First-principles data

| compound | symmetry | functional | remark | excess enthalpy over a mechanical mixture of Imm2 Zn3S2Te and Imm2 Cd3S2Te [meV per atom] |
|---|---|---|---|---|
| ZnCd2S2Te | Cm | WC | doubtful: it includes the strain energy of another functional's geometry | 10.06 |
| Zn5CdS4Te2 | Cm | WC | doubtful: it includes the strain energy of another functional's geometry | 9.965 |